First-principles data

| Formula | Symmetry | Method | Remark | Result |
|---|---|---|---|---|
| CuPSe | Pnma | r2SCAN+SOC | The undoped crystal's own electrons and holes change the coefficient by 10 μV/K or more up to 10²¹ per cm³ at 300 K, up to 10²¹ at 600 K and up to 10²¹ at 900 K, and the second set's often at heavier doping and lower temperature too. Those values, of which some even have their sign reversed, hang on the overlap, and on giving electrons and holes the same relaxation time. r2SCAN can close a real gap | thermopower S (undoped, T = 300 K) -20 μV/K; thermopower S (undoped, T = 600 K) -20 μV/K; thermopower S (undoped, T = 900 K) -19 μV/K |
| CuInTiS4 | Imma | HSE06+SOC | - | undoped thermopower at room temperature with ∇T along a 262 μV/K; undoped thermopower at 600 K with ∇T along a 15 μV/K; undoped thermopower at 900 K with ∇T along a -49 μV/K; intrinsic Seebeck coefficient along the b axis at room temperature -760 μV/K; intrinsic Seebeck coefficient along the b axis at 600 K -256 μV/K; intrinsic Seebeck coefficient along the b axis at 900 K -100 μV/K |
| CaTiS3 | Pnma | HSE06+SOC | - | thermopower S (undoped, T = 600 K) -57 μV/K; thermopower S (undoped, T = 900 K) -96 μV/K |
| Sn2Cd2SbAs3 | C2, #5 | r2SCAN+SOC | The undoped crystal's own electrons and holes change the coefficient by 10 μV/K or more up to 10¹⁹ per cm³ at 300 K, up to 10¹⁹ at 600 K and up to 10²⁰ at 900 K, and the second set's often at heavier doping and lower temperature too. Those values, of which some even have their sign reversed, hang on the gap, and on giving electrons and holes the same relaxation time. r2SCAN usually makes a gap too narrow. HSE06 gives these bands a gap of 0.11 eV | Seebeck coefficient α (undoped, direction of maximum σ, T = 300 K) -74 μV/K; Seebeck coefficient α (undoped, direction of maximum σ, T = 600 K) -55 μV/K; Seebeck coefficient α (undoped, direction of maximum σ, T = 900 K) -49 μV/K; 300 K undoped thermopower along the axis of second-highest σ -77 μV/K; 600 K undoped thermopower along the axis of second-highest σ -62 μV/K; 900 K undoped thermopower along the axis of second-highest σ -59 μV/K |
| PdNa2C2 | P-3m1, #164 | r2SCAN+SOC | The undoped crystal's own electrons and holes change the coefficient by 10 μV/K or more up to 10¹⁹ per cm³ at 900 K, and the second set's often at heavier doping and lower temperature too. Those values hang on the gap, and on giving electrons and holes the same relaxation time. r2SCAN usually makes a gap too narrow. HSE06 gives these bands a gap of 1.49 eV | undoped thermopower at 600 K with ∇T along a -813 μV/K; undoped thermopower at 900 K with ∇T along a -541 μV/K; intrinsic S_cc(600 K) -194 μV/K; intrinsic S_cc(900 K) -135 μV/K |
| Pd3P2Se6S2 | P-3m1 | r2SCAN+SOC | The undoped crystal's own electrons and holes change the coefficient by 10 μV/K or more up to 10¹⁸ per cm³ at 900 K, and the second set's often at heavier doping and lower temperature too. Those values hang on the gap, and on giving electrons and holes the same relaxation time. r2SCAN usually makes a gap too narrow. HSE06 gives these bands a gap of 2.07 eV | undoped thermopower at 900 K with ∇T along a -640 μV/K; intrinsic S_cc(900 K) -228 μV/K |
| Au2SeS | Cm, #8 | HSE06+SOC | - | S (undoped, third-best conducting axis, 300 K) 262 μV/K; S (undoped, third-best conducting axis, 600 K) 189 μV/K; S (undoped, third-best conducting axis, 900 K) 137 μV/K |
| Bi3ScO7 | C2221 | HSE06+SOC | - | thermopower S (undoped, T = 300 K) -157 μV/K; thermopower S (undoped, T = 600 K) -90 μV/K; thermopower S (undoped, T = 900 K) -54 μV/K |